Computed values

With HSE06 ΔSCF on r2SCAN+rVV10 geometries, we obtain for a Hf atom (bonded to 3 N and 5 C) of intact adsorbed HfCp(NMe2)3 on hydroxylated m-HfO<sub>2</sub>(-111) with terminal and bridging OH coverages of 2.3 and 2.3 nm⁻² (0.76 nm⁻² coverage) (remark: its lab check passed, but had no case like this; less sure for a transition metal in a compound) a ΔE<sub>B</sub>(Hf 4f7/2) relative to the substrate line of -0.12 eV.
With HSE06 ΔSCF on r2SCAN+rVV10 geometries, we obtain for a Hf atom (in C9H24HfN3O3; bonded to 3 N, and to 2 O of the surface) of the adsorbed product of the step O-Hf(NEtMe)3* + O3 → O-Hf(NEtMe)2(NMeCHMe-OOOH)* (earlier: Hf(NEtMe)4 binds at O-H and loses NEtMe as HNEtMe) on (101)-oriented α-cristobalite SiO<sub>2</sub> with a single-silanol surface concentration of 4.9 × 10¹⁴ cm⁻² (0.61 nm⁻² coverage) (remark: not checked against measurements; the product may have lower forms; less sure for a transition metal in a compound) a shift in Hf 4f7/2 binding energy from that of Hf with 4 N nearest neighbours in Hf(NEtMe)4 vapour of 0.86 eV.